Compound  Space group  Functional  Result
Be2BPN4  I-4  r2SCAN  volume 7.2 Å³/atom
Li6Mg5Ni14Cu4Bi16  R-3m, #166  r2SCAN  volume 19.6 Å³/atom
Pt2Nb14N13  P3m1, #156  r2SCAN  shear modulus 158 GPa; Young's modulus 404 GPa
NaZrTi6N8  Fm-3m, #225  r2SCAN  density 5.32 g/cm³; cohesive energy 6.25 eV/atom; states at Fermi level 0.329 per eV per atom